Calculated properties

[PET-MAD-S 1.6+D3(BJ) (machine-learned potential)] Cd2PCl (space group P3m1, No. 156), (11-20)-oriented surface, t_film = 6.4 Å: E_surf = 0.4 J m⁻²
[PBEsol] fluorite-type NiSi2, (111)-oriented surface, t_film = 9.3 Å: E_surf = 1.2 J m⁻²
[PET-MAD-S 1.6+D3(BJ) (machine-learned potential)] Na4ZrCO6 (space group C2, No. 5), (100)-oriented surface, t_film = 14.0 Å: E_surf = 0.7 J m⁻²
[PBE] hcp Pt (space group P6_3/mmc, No. 194), (11-20)-oriented surface, t_film = 4.1 Å: E_surf = 1.8 J m⁻²; vs lab value: Pt (Fm-3m): mean surface energy 2.28 J/m² (at the melting point)